Simulation summary

| formula | functional | remark | thermodynamic threshold (T = 0 K) [eV] |
|---|---|---|---|
| gas-phase dissociative ionization e⁻ + Hf(OMe)2 → Hf(OMe)⁺ + OCH3 + 2 e⁻ | r2SCAN-D4//ωB97X-D3(BJ) | not checked against measurements | 10.92 |
| the gas-phase dissociative electron attachment e⁻ + CrO2HEt → CrO2Et⁻ (rearranged) + H | r2SCAN-D4//ωB97X-D3(BJ) | not checked against measurements; the double hybrid and the other functionals disagree | 0.34 |